{"formula": "gaseous Al(OH)2", "case": "name: dihydroxoaluminium", "xc": "CCSD(T)//ωB97X-D3(BJ)", "remark": "not checked against measurements", "vertical ionisation energy (VIE) [eV]": 8.16, "vertical electron affinity (VEA) [eV]": 1.18, "EA (adiabatic) [eV]": 1.47, "vertical detachment energy (VDE) of the anion [eV]": 1.81}
{"formula": "gaseous RuCpH(CO)", "case": "name: carbonyl(cyclopentadienyl)hydridoruthenium", "xc": "PBE0-D3(BJ)//ωB97X-D3(BJ)", "remark": "not checked against measurements", "vertical ionisation energy (VIE) [eV]": 7.62, "adiabatic ionization potential [eV]": 7.23, "vertical electron affinity (VEA) [eV]": 1.10, "EA (adiabatic) [eV]": 1.46, "vertical detachment energy (VDE) of the anion [eV]": 1.80}
{"formula": "gaseous RhH", "case": "name: rhodium monohydride", "xc": "B2GP-PLYP-D3(BJ)//ωB97X-D3(BJ)", "remark": "not checked against measurements; spin-contaminated", "vertical ionisation energy (VIE) [eV]": 8.55, "vertical electron affinity (VEA) [eV]": 0.61, "EA (adiabatic) [eV]": 0.62, "vertical detachment energy (VDE) of the anion [eV]": 0.61}
{"formula": "gaseous Si(NEtMe)(OMe)3", "case": "name: (ethylmethylamino)trimethoxysilane", "xc": "B2GP-PLYP-D3(BJ)//ωB97X-D3(BJ)", "remark": "not checked against measurements", "vertical ionisation energy (VIE) [eV]": 8.31, "adiabatic ionization potential [eV]": 7.55}
{"formula": "gaseous As(OEt)2", "case": "name: diethoxoarsenic", "xc": "CCSD(T)//ωB97X-D3(BJ)", "remark": "not checked against measurements", "vertical ionisation energy (VIE) [eV]": 7.59, "adiabatic ionization potential [eV]": 6.72, "vertical electron affinity (VEA) [eV]": 0.67, "EA (adiabatic) [eV]": 1.02, "vertical detachment energy (VDE) of the anion [eV]": 1.27}
{"formula": "gaseous [CuF]2", "case": "name: copper monofluoride dimer", "xc": "r²SCAN-D4//ωB97X-D3(BJ)", "remark": "the double hybrid and the other functionals disagree", "vertical ionisation energy (VIE) [eV]": 9.22}
{"formula": "gaseous In(NCO)2", "case": "name: bis(isocyanato)indium", "xc": "B2GP-PLYP-D3(BJ)//ωB97X-D3(BJ)", "remark": "not checked against measurements", "vertical ionisation energy (VIE) [eV]": 9.01, "adiabatic ionization potential [eV]": 8.13, "vertical electron affinity (VEA) [eV]": 2.95, "EA (adiabatic) [eV]": 3.61, "vertical detachment energy (VDE) of the anion [eV]": 4.14}
{"formula": "gaseous In(acac)3", "case": "name: tris(acetylacetonato)indium", "xc": "r²SCAN-D4//ωB97X-D3(BJ)", "remark": "not checked against measurements", "vertical ionisation energy (VIE) [eV]": 7.48, "adiabatic ionization potential [eV]": 7.47, "EA (adiabatic) [eV]": 0.37, "vertical detachment energy (VDE) of the anion [eV]": 0.81}
{"formula": "gaseous HfCp2Br", "case": "name: bromobis(cyclopentadienyl)hafnium", "xc": "r²SCAN-D4//ωB97X-D3(BJ)", "remark": "not checked against measurements", "vertical ionisation energy (VIE) [eV]": 6.04, "adiabatic ionization potential [eV]": 6.00, "vertical electron affinity (VEA) [eV]": 0.25, "EA (adiabatic) [eV]": 0.51, "vertical detachment energy (VDE) of the anion [eV]": 0.60}
{"formula": "gaseous TiMeF2", "case": "name: difluoro(methyl)titanium", "xc": "ωB97M-V//ωB97X-D3(BJ)", "remark": "not checked against measurements", "vertical ionisation energy (VIE) [eV]": 8.87, "adiabatic ionization potential [eV]": 8.43, "vertical electron affinity (VEA) [eV]": 0.66}
{"formula": "gaseous YBr", "case": "name: yttrium monobromide", "xc": "ωB97M-V//ωB97X-D3(BJ)", "remark": "not checked against measurements", "vertical ionisation energy (VIE) [eV]": 6.58, "adiabatic ionization potential [eV]": 6.55, "vertical electron affinity (VEA) [eV]": 0.46, "EA (adiabatic) [eV]": 0.61, "vertical detachment energy (VDE) of the anion [eV]": 0.69}
{"formula": "gaseous SnF3I", "case": "name: trifluoroiodotin", "xc": "B2GP-PLYP-D3(BJ)//ωB97X-D3(BJ)", "remark": "not checked against measurements", "vertical ionisation energy (VIE) [eV]": 11.11, "adiabatic ionization potential [eV]": 10.61, "EA (adiabatic) [eV]": 2.65}
{"formula": "gaseous Ir(OH)", "case": "name: hydroxoiridium", "xc": "CCSD(T)//ωB97X-D3(BJ)", "remark": "not checked against measurements; not a one-electron transition, so may not be a spectrum's first strong band", "vertical ionisation energy (VIE) [eV]": 8.78, "vertical electron affinity (VEA) [eV]": 1.35}
{"formula": "gaseous MgCl(OH)", "case": "name: chloro(hydroxo)magnesium", "xc": "B2GP-PLYP-D3(BJ)//ωB97X-D3(BJ)", "remark": "not checked against measurements", "vertical ionisation energy (VIE) [eV]": 11.27, "adiabatic ionization potential [eV]": 10.85, "vertical electron affinity (VEA) [eV]": 0.19, "EA (adiabatic) [eV]": 0.66, "vertical detachment energy (VDE) of the anion [eV]": 1.33}
{"formula": "gaseous YOBr", "case": "name: bromooxoyttrium", "xc": "ωB97M-V//ωB97X-D3(BJ)", "remark": "not checked against measurements", "vertical ionisation energy (VIE) [eV]": 9.29, "adiabatic ionization potential [eV]": 8.84, "vertical electron affinity (VEA) [eV]": 1.22, "EA (adiabatic) [eV]": 1.32, "vertical detachment energy (VDE) of the anion [eV]": 1.37}
{"formula": "gaseous SiI(OMe)2", "case": "name: iododimethoxosilicon", "xc": "r²SCAN-D4//ωB97X-D3(BJ)", "remark": "not checked against measurements", "vertical ionisation energy (VIE) [eV]": 7.80, "adiabatic ionization potential [eV]": 6.67, "vertical electron affinity (VEA) [eV]": 1.07, "EA (adiabatic) [eV]": 2.15, "vertical detachment energy (VDE) of the anion [eV]": 2.88}
{"formula": "gaseous WF5", "case": "name: tungsten pentafluoride", "xc": "CCSD(T)//ωB97X-D3(BJ)", "remark": "not checked against measurements", "vertical ionisation energy (VIE) [eV]": 9.54, "adiabatic ionization potential [eV]": 9.11, "vertical electron affinity (VEA) [eV]": 1.67, "EA (adiabatic) [eV]": 2.39, "vertical detachment energy (VDE) of the anion [eV]": 3.21}
{"formula": "gaseous TaCl4(NHtBu)", "case": "name: (tert-butylamido)tetrachlorotantalum", "xc": "B2GP-PLYP-D3(BJ)//ωB97X-D3(BJ)", "remark": "not checked against measurements", "vertical ionisation energy (VIE) [eV]": 9.89, "vertical electron affinity (VEA) [eV]": 1.64, "EA (adiabatic) [eV]": 2.05, "vertical detachment energy (VDE) of the anion [eV]": 2.34}
{"formula": "gaseous PCl2", "case": "name: phosphorus dichloride", "xc": "B2GP-PLYP-D3(BJ)//ωB97X-D3(BJ)", "remark": "not checked against measurements", "vertical ionisation energy (VIE) [eV]": 8.75, "adiabatic ionization potential [eV]": 8.60, "vertical electron affinity (VEA) [eV]": 1.27, "EA (adiabatic) [eV]": 1.53, "vertical detachment energy (VDE) of the anion [eV]": 1.70}
{"formula": "gaseous Nb(OH)3", "case": "name: trihydroxoniobium", "xc": "r²SCAN-D4//ωB97X-D3(BJ)", "remark": "not checked against measurements; a ground state's spin is unsure", "vertical ionisation energy (VIE) [eV]": 6.04, "adiabatic ionization potential [eV]": 6.00, "EA (adiabatic) [eV]": 0.57}
{"formula": "gaseous Ir(C5Me5)(C2H4)2", "case": "name: bis(ethylene)(pentamethylcyclopentadienyl)iridium", "xc": "B2GP-PLYP-D3(BJ)//ωB97X-D3(BJ)", "remark": "not checked against measurements", "vertical ionisation energy (VIE) [eV]": 6.92, "adiabatic ionization potential [eV]": 6.47}
{"formula": "gaseous BiPh2", "case": "name: diphenylbismuth", "xc": "ωB97M-V//ωB97X-D3(BJ)", "remark": "not checked against measurements", "vertical ionisation energy (VIE) [eV]": 6.82, "adiabatic ionization potential [eV]": 6.75, "vertical electron affinity (VEA) [eV]": 1.37, "EA (adiabatic) [eV]": 1.47, "vertical detachment energy (VDE) of the anion [eV]": 1.47}
{"formula": "gaseous MnMe2", "case": "name: dimethylmanganese", "xc": "PBE0-D3(BJ)//ωB97X-D3(BJ)", "vertical ionisation energy (VIE) [eV]": 8.46}
{"formula": "gaseous RuO3", "case": "name: ruthenium trioxide", "xc": "ωB97M-V//ωB97X-D3(BJ)", "vertical ionisation energy (VIE) [eV]": 11.23}